Computed values

Q: What does DFT (LDA) give for Y4SnSiS2 [I-4m2] (remark: doubtful: it includes the strain energy of another functional's geometry)?
A: The mixing enthalpy with respect to I41/amd Y2SiS and I41/amd Y2SnS is 17.63 meV/atom.